Simulation summary

Y3Sb5O12 [I-43m], nitrogen-for-oxygen substitution | the study of a defect (r2SCAN, against HSE06's band edges, with one trapped carrier's self-interaction removed) | defect formation enthalpy at mid-gap E_F under the growth conditions most favourable to the defect: 2.12 eV
MgAu2HfO4 [Pbcn], N on O's site | the study of a defect (r2SCAN, against HSE06's band edges, with one trapped carrier's self-interaction removed) | defect formation enthalpy at mid-gap E_F under the growth conditions most favourable to the defect: 3.85 eV
CuBe2GaTe4 [Pmn21], hydrogen in an interstitial position | the study of a defect (r2SCAN+rVV10, against HSE06's band edges) | defect formation enthalpy at mid-gap E_F under the growth conditions most favourable to the defect: 1.80 eV
Cu4PSe4I [I-4], hydrogen in an interstitial position | the study of a defect (r2SCAN, against HSE06's band edges) | defect formation enthalpy at mid-gap E_F under the growth conditions most favourable to the defect: 1.64 eV
Mg2SeS [P63/mmc], Li on Mg's site | the study of a defect (r2SCAN, against HSE06's band edges, with one trapped carrier's self-interaction removed) | defect formation enthalpy at mid-gap E_F under the growth conditions most favourable to the defect: -0.57 eV
K3Na2In4I9 [Immm], hydrogen in an interstitial position | the study of a defect (r2SCAN+rVV10, against HSE06's band edges, with one trapped carrier's self-interaction removed) | defect formation enthalpy at mid-gap E_F under the growth conditions most favourable to the defect: 1.77 eV
AlN, hydrogen in an interstitial position | the study of a defect (r2SCAN, against HSE06's band edges) | defect formation enthalpy at mid-gap E_F under the growth conditions most favourable to the defect: 2.62 eV
Mg3WO6 [R-3], chlorine in an interstitial position | the study of a defect (r2SCAN, against HSE06's band edges) | defect formation enthalpy at mid-gap E_F under the growth conditions most favourable to the defect: 5.03 eV | E_f(Cl_i) at E_F = E_VBM + E_g/2 with μ_Cl at its elemental value: 3.83 eV